DFT results

| crystal | symmetry | theory | result |
|---|---|---|---|
| cubic Al$_5$Se$_8$ | F$\bar{4}$3m | r2SCAN meta-GGA | nearest neighbours (Al–Se) 2.42 Å |
| C12H30IN6NaO6 | R-3 | r²SCAN+rVV10 | nearest neighbours (O–H) 1.01 Å; nearest neighbours (N–H) 1.02 Å; nearest neighbours (C–H) 1.10 Å; nearest neighbours (Na–O) 2.37 Å; nearest neighbours (H–I) 2.94 Å |
| tetragonal RuMg$_3$Sc$_2$ | P4/mmm | r2SCAN meta-GGA | nearest neighbours (Sc–Ru) 2.75 Å; nearest neighbours (Mg–Mg) 3.11 Å |
| tetragonal Pd$_4$ZrHf$_2$Sb$_4$ | I$\bar{4}$2m | r2SCAN meta-GGA | nearest neighbours (Hf–Pd) 2.69 Å; nearest neighbours (Pd–Sb) 2.69 Å; nearest neighbours (Zr–Pd) 2.70 Å |
| orthorhombic Zn$_2$Ir$_2$Mo | Cmmm | r2SCAN meta-GGA | nearest neighbours (Zn–Zn) 2.64 Å; nearest neighbours (Ir–Zn) 2.65 Å; nearest neighbours (Mo–Ir) 2.69 Å |
| orthorhombic AuCu$_{14}$Ni | Amm2 | r2SCAN meta-GGA | nearest neighbours (Cu–Cu) 2.50 Å; nearest neighbours (Cu–Au) 2.55 Å; nearest neighbours (Ni–Cu) 2.55 Å |
| orthorhombic GaMn$_3$Ti$_4$ | Pmmm | r2SCAN meta-GGA | nearest neighbours (Ti–Mn) 2.53 Å; nearest neighbours (Ti–Ga) 2.69 Å |
| LiPoO2Br | P21/m | r2SCAN meta-GGA | nearest neighbours (Li–O) 1.91 Å; nearest neighbours (Po–O) 1.95 Å; nearest neighbours (Li–Br) 2.69 Å |
| monoclinic GaPdSc$_4$ | Cm | r2SCAN meta-GGA | nearest neighbours (Sc–Pd) 2.72 Å; nearest neighbours (Pd–Ga) 2.73 Å; nearest neighbours (Sc–Ga) 2.78 Å |
| orthorhombic SnK$_2$HCl$_5$ | Cmc2$_1$ | r²SCAN+rVV10 | nearest neighbours (H–Cl) 1.30 Å; nearest neighbours (Sn–Cl) 2.76 Å; nearest neighbours (K–Cl) 3.04 Å |
| bct Sn | I4/mmm | r2SCAN meta-GGA | nearest neighbours (Sn–Sn) 3.31 Å |
| orthorhombic SnBiBa$_2$Te$_5$ | Cmc2$_1$ | r²SCAN+rVV10 | nearest neighbours (Sn–Te) 2.81 Å; nearest neighbours (Bi–Te) 2.95 Å; nearest neighbours (Ba–Te) 3.47 Å |
| Ce2BiH3 | C2/m, No. 12 | r2SCAN meta-GGA | nearest neighbours (H–H) 2.22 Å; nearest neighbours (Ce–H) 2.29 Å; nearest neighbours (Ce–Bi) 3.29 Å |
| Sr2Sn3 | Immm | r2SCAN meta-GGA | nearest neighbours (Sn–Sn) 2.95 Å; nearest neighbours (Sr–Sn) 3.49 Å |
| monoclinic InY$_4$AsTe$_2$ | P2/m | r²SCAN+rVV10 | nearest neighbours (Y–As) 2.91 Å; nearest neighbours (Y–In) 2.98 Å; nearest neighbours (Y–Te) 3.08 Å |
| orthorhombic Zn$_2$Rh | Cmcm | r2SCAN meta-GGA | nearest neighbours (Rh–Zn) 2.60 Å; nearest neighbours (Zn–Zn) 2.60 Å |